First-principles data

When HfZr2O6 (space group I41/amd) is calculated with r2SCAN meta-GGA, the ρ is 5.92 g/cc, the energy above the convex hull of competing phases is 43 meV per atom and the cohesive energy is 7.58 eV per atom.
We ran DFT (PBE) on CsUO₂(PO₄) (space group #129) and found that its ρ is 4.37 g/cc, its energy above the convex hull of competing phases is -40 meV per atom and its cohesive energy is 5.95 eV per atom.
We ran r2SCAN+rVV10 on Ga(SO₄)F (space group #8) and found that its ρ is 3.63 g/cc, its energy above the convex hull of competing phases is 39 meV per atom and its cohesive energy is 4.51 eV per atom.
When FeRu (space group #221) is calculated with r2SCAN meta-GGA, the ρ is 10.04 g/cc, the energy above the convex hull of competing phases is 55 meV per atom, the cohesive energy is 5.43 eV per atom and the total DOS at the Fermi energy is 0.72 per eV per atom.
When YAsOSe₂ (space group #13) is calculated with r2SCAN meta-GGA, the ρ is 5.09 g/cc and the cohesive energy is 4.75 eV per atom.
When LiMn4Al8 (space group I4/mmm) is calculated with r2SCAN meta-GGA, the ρ is 3.67 g/cc, the energy above the convex hull of competing phases is 61 meV per atom, the cohesive energy is 3.53 eV per atom and the total DOS at the Fermi energy is 0.50 per eV per atom.
When BaSiB2O6 (space group P32) is calculated with r2SCAN meta-GGA, the ρ is 4.39 g/cc and the cohesive energy is 6.51 eV per atom.
When LiNi3O3F (space group P4/mmm) is calculated with r2SCAN+U, the ρ is 5.75 g/cc.
When Lu₂HgS₂F₄ (space group #164) is calculated with r2SCAN+rVV10, the ρ is 8.70 g/cc, the energy above the convex hull of competing phases is 98 meV per atom and the cohesive energy is 5.21 eV per atom.
We ran r2SCAN+rVV10 on CaSb₂O₄ (space group #166) and found that its ρ is 4.84 g/cc, its energy above the convex hull of competing phases is 185 meV per atom and its cohesive energy is 4.64 eV per atom.
When NaAsTeO6 (space group P312) is calculated with r2SCAN meta-GGA, the ρ is 4.78 g/cc, the energy above the convex hull of competing phases is -59 meV per atom and the cohesive energy is 3.97 eV per atom.
We ran r2SCAN+U+rVV10 on MgNi(OH)6 (space group P1) and found that its ρ is 3.21 g/cc and its energy above the convex hull of competing phases is 48 meV per atom.
We ran r2SCAN+rVV10 on KAg3Te2 (space group P321) and found that its ρ is 5.72 g/cc, its energy above the convex hull of competing phases is 79 meV per atom and its cohesive energy is 2.93 eV per atom.
When Mn₄Te₃S (space group #160) is calculated with DFT (PBE), the ρ is 4.66 g/cc, the energy above the convex hull of competing phases is -6 meV per atom and the cohesive energy is 3.53 eV per atom.
We ran r2SCAN meta-GGA on Lu₃InO₆ (space group #36) and found that its ρ is 9.40 g/cc, its energy above the convex hull of competing phases is 79 meV per atom and its cohesive energy is 6.52 eV per atom.
We ran r2SCAN meta-GGA on MgCo4Zn (space group F-43m) and found that its ρ is 7.10 g/cc, its cohesive energy is 3.61 eV per atom and its total DOS at the Fermi energy is 0.699 per eV per atom.